DFT results

At the r²SCAN level, an O atom (bonded to 2 Ga and 1 Zn at 1.86 to 1.97 Å) in amorphous indium gallium zinc oxide with an atomic ratio of In:Ga:Zn = 1:4:1 (defect-free, melt-quenched sample 3) (remark: such values missed their lab check; a learned potential made the glass; the sign means little, as η is near 1) shows a C_Q(¹⁷O) of -4.93 MHz and an EFG asymmetry parameter η of 0.91. According to r²SCAN, an O atom (bonded to 1 In and 2 Ga; 3.43 Å from the defect) at an O vacancy (charge +2; the missing O was bonded to 1 In and 2 Ga; nearest metals Ga at 1.7 Å, Ga at 1.8 Å, In at 2.1 Å, Ga at 2.9 Å and Ga at 3.2 Å) in amorphous ternary oxide containing indium and gallium in a mole ratio of 1 to 1 (remark: such values missed their lab check; a learned potential made the glass; includes a lasting rearrangement of the glass) has a C_Q(¹⁷O) of 5.96 MHz and an EFG asymmetry parameter η of 0.39. According to HSE06 on r²SCAN geometries, an O atom (bonded to 4 Zn; 3.92 Å from the defect) at interstitial H (charge +1; as a hydroxyl; nearest metals Zn at 2.3 Å, Zn at 2.4 Å, In at 2.6 Å, In at 2.8 Å and In at 2.9 Å) in amorphous ternary oxide containing indium and zinc in a mole ratio of 1 to 3 (remark: such values missed their lab check; a learned potential made the glass) has a C_Q(¹⁷O) of -2.18 MHz. According to r²SCAN, an O atom (bonded to 3 Ga; 3.73 Å from the defect) at an O vacancy holding two H (charge +2; as one H on metal and a hydroxyl; the missing O was bonded to 2 Ga and 1 Zn; nearest metals Zn at 1.7 Å, Ga at 1.8 Å, Ga at 3.1 Å, Ga at 3.3 Å and Ga at 3.3 Å) in amorphous ternary oxide containing gallium and zinc in a mole ratio of 2 to 1 (remark: such values missed their lab check; a learned potential made the glass; includes a lasting rearrangement of the glass) has a C_Q(¹⁷O) of 4.25 MHz and an EFG asymmetry parameter η of 0.25. At the r²SCAN level, an O atom (bonded to 2 In and 2 Zn; 3.22 Å from the defect) at an O vacancy (charge +2; the missing O was bonded to 2 In and 1 Zn; nearest metals In at 2.1 Å, Zn at 2.4 Å, In at 3.0 Å, Zn at 3.0 Å and In at 3.2 Å) in amorphous In-Zn oxide (In:Zn = 2:1) (remark: such values missed their lab check; a learned potential made the glass; includes a lasting rearrangement of the glass; the sign means little, as η is near 1) shows a C_Q(¹⁷O) of -1.67 MHz and an EFG asymmetry parameter η of 0.94. At the LAK on r²SCAN geometries level, an O atom (bonded to 1 Ga and 3 Zn; to 1 Ga and 2 Zn without the defect; 2.46 Å from the defect) at interstitial H (charge -1; as H on metal; nearest metals Zn at 1.7 Å, Ga at 1.8 Å, Ga at 2.7 Å, Zn at 2.8 Å and Zn at 3.0 Å) in amorphous Ga-Zn oxide (Ga:Zn = 1:2) (remark: such values missed their lab check; a learned potential made the glass; usually not the lowest form at this charge; includes a lasting rearrangement of the glass) shows a C_Q(¹⁷O) of 2.79 MHz. At the LAK on r²SCAN geometries level, an O atom (bonded to 1 In, 2 Ga and 1 Zn; 3.72 Å from the defect) at interstitial H (charge +1; as a hydroxyl; nearest metals Zn at 2.3 Å, Zn at 2.5 Å, In at 2.6 Å, In at 2.8 Å and In at 2.8 Å) in amorphous indium gallium zinc oxide with an atomic ratio of In:Ga:Zn = 3:1:1 (remark: such values missed their lab check; a learned potential made the glass; includes a lasting rearrangement of the glass) shows a C_Q(¹⁷O) of 2.97 MHz. At the r²SCAN level, an O atom (bonded to 1 In, 1 Ga and 1 Zn at 1.81 to 2.25 Å) in amorphous indium gallium zinc oxide with an atomic ratio of In:Ga:Zn = 1:2:1 (defect-free, melt-quenched sample 7) (remark: such values missed their lab check; a learned potential made the glass) shows a C_Q(¹⁷O) of 5.78 MHz and an EFG asymmetry parameter η of 0.24. According to HSE06 on r²SCAN geometries, an O atom (bonded to 2 Ga and 1 Zn; 3.96 Å from the defect) at interstitial H (charge -1; as H on metal; nearest metals Zn at 1.7 Å, Zn at 1.7 Å, Ga at 3.1 Å, Ga at 3.2 Å and Ga at 3.4 Å) in amorphous Ga-Zn oxide (Ga:Zn = 1:1) (remark: such values missed their lab check; a learned potential made the glass; usually not the lowest form at this charge; the sign means little, as η is near 1) has a C_Q(¹⁷O) of -4.43 MHz. According to r²SCAN, an O atom (bonded to 3 In; 2.74 Å from the defect) at an O vacancy holding two H (charge +2; as one H on metal and a hydroxyl; the missing O was bonded to 2 In and 1 Ga; nearest metals Ga at 1.8 Å, In at 2.0 Å, In at 2.3 Å, In at 3.2 Å and In at 3.5 Å) in amorphous In-Ga-Zn oxide (In:Ga:Zn = 10:1:1) (remark: such values missed their lab check; a learned potential made the glass) has a C_Q(¹⁷O) of 4.27 MHz and an EFG asymmetry parameter η of 0.49. At the HSE06 on r²SCAN geometries level, an O atom (bonded to 3 In and 1 Ga; 2.68 Å from the defect) at an O vacancy holding one H (charge -1; as H on metal; the missing O was bonded to 3 In; nearest metals In at 1.9 Å, In at 2.0 Å, In at 2.4 Å, In at 3.0 Å and Ga at 3.5 Å) in amorphous indium gallium zinc oxide with an atomic ratio of In:Ga:Zn = 3:2:1 (remark: such values missed their lab check; a learned potential made the glass; metals trap two of the electrons, and in HSE06 such forms are almost never as stable as charge +1; the sign means little, as η is near 1) shows a C_Q(¹⁷O) of 2.14 MHz. According to r²SCAN, an O atom (bonded to 4 Zn at 1.95 to 2.14 Å) in amorphous Ga-Zn oxide (Ga:Zn = 1:5) (defect-free, quenched sample 5) (remark: such values missed their lab check; a learned potential made the glass) has a C_Q(¹⁷O) of 1.60 MHz and an EFG asymmetry parameter η of 0.76. At the HSE06 on r²SCAN geometries level, an O atom (bonded to 1 In and 3 Ga; 3.11 Å from the defect) at interstitial H (charge -1; as a hydroxyl; nearest metals Ga at 2.5 Å, Ga at 2.6 Å, In at 2.8 Å, In at 3.0 Å and In at 3.1 Å) in amorphous In-Ga oxide (In:Ga = 1:2) (remark: such values missed their lab check; a learned potential made the glass; metals trap two of the electrons, and in HSE06 such forms are almost never as stable as charge +1; includes a lasting rearrangement of the glass) shows a C_Q(¹⁷O) of 2.88 MHz. According to r²SCAN, an O atom (neighbours Zn at 1.93 Å (which has 4 O), Zn at 2.02 Å (4 O), In at 2.18 Å (6 O), In at 2.29 Å (4 O); 3.2 Å from the defect) at an O vacancy holding one H (charge -1; as H on metal; the missing O was bonded to 2 In and 2 Zn; nearest metals Zn at 1.9 Å, In at 2.1 Å, In at 2.3 Å, Zn at 2.7 Å and Zn at 3.2 Å) in amorphous ternary oxide containing indium and zinc in a mole ratio of 1 to 2 (remark: such values missed their lab check; a learned potential made the glass; it may ionize in a larger cell; metals trap two of the electrons, and in HSE06 such forms are almost never as stable as charge +1) has a C_Q(¹⁷O) of 2.80 MHz and an EFG asymmetry parameter η of 0.23. At the HSE06 on r²SCAN geometries level, an O atom (bonded to 4 In; 3.75 Å from the defect) at an O vacancy (charge +2; the missing O was bonded to 1 In, 1 Ga and 1 Zn; nearest metals Zn at 2.7 Å, Zn at 2.7 Å, Ga at 2.8 Å, In at 3.1 Å and Ga at 3.6 Å) in amorphous indium gallium zinc oxide with an atomic ratio of In:Ga:Zn = 2:1:2 (remark: such values missed their lab check; a learned potential made the glass; includes a lasting rearrangement of the glass) shows a C_Q(¹⁷O) of -3.57 MHz. According to r²SCAN, an O atom (bonded to 2 In and 1 Ga; 2.51 Å from the defect) at interstitial H (charge +1; as a hydroxyl; nearest metals Ga at 2.4 Å, Ga at 2.7 Å, Ga at 2.7 Å, Ga at 3.4 Å and In at 3.5 Å) in amorphous indium gallium zinc oxide with an atomic ratio of In:Ga:Zn = 2:3:1 (remark: such values missed their lab check; a learned potential made the glass) has a C_Q(¹⁷O) of 6.42 MHz and an EFG asymmetry parameter η of 0.33.